{"compound": "Be3S8Zn5", "space_group": "P3m1", "method": "DFT-HSE06", "calculated band gap [eV]": 4.02}